Q: What does r2SCAN+U give for Sr4Fe3O10 in I4/mmm?
A: The calculated whole band gap of the insulating spin is 1.09 eV.

Q: What does DFT (r2SCAN) give for Cr2Se3 in C2/m?
A: The calculated whole band gap of the insulating spin is 1.21 eV.

Task: estimate the r2SCAN+U result for Cu3V4O12 in Im-3.
Answer: calculated whole band gap of the insulating spin 1.27 eV

Q: What does DFT (r2SCAN) give for Rb2K2F5 in Cmce?
A: The calculated whole band gap of the insulating spin is 7.03 eV.

Q: What does r2SCAN+rVV10 give for PaBaTl<sub>2</sub>Se<sub>4</sub> in P2/m, no. 10?
A: The calculated whole band gap of the insulating spin is 1.57 eV.

Task: estimate the r2SCAN+U+rVV10 result for Pa<sub>6</sub>MnBr<sub>15</sub> in Im-3m, no. 229.
Answer: calculated whole band gap of the insulating spin 0.59 eV

Q: What does DFT (r2SCAN) give for Rh<sub>2</sub>CuO<sub>4</sub> in I4<sub>1</sub>/amd, no. 141?
A: The calculated whole band gap of the insulating spin is 1.45 eV.

Task: estimate the r2SCAN+U result for Mn<sub>4</sub>AgO<sub>8</sub> in C2/m, no. 12.
Answer: calculated whole band gap of the insulating spin 2.41 eV